With r2SCAN+SOC, we obtain for AlCr₄Se₈ (space group F4̄3m, No. 216) an Al orbital magnetic moment (spin quantization axis along a) of 0.003 Bohr magnetons and a Cr orbital magnetic moment (spin quantization axis along a) of -0.017 Bohr magnetons.